Within RPBE, the a fault with a vector of about [0.45 -0.41 0.5], which began as the Al-rich antiphase boundary on (2 1 0) with displacement vector 1/2[1 -1 1] in CsCl-type RuAl (remark: not checked against measurements; it slid to another displacement vector as it relaxed) is found to have an APB energy, Al-rich limit (μ_Al of elemental Al) of -0.196 J m⁻².

Within RPBE, the Ni-rich antiphase boundary on (1 1 1) with displacement vector 1/2[1 0 0] in fluorite NiSi2 (remark: not checked against measurements) is found to have an APB energy, Si-rich limit (μ_Si of elemental Si) of 1.194 J m⁻².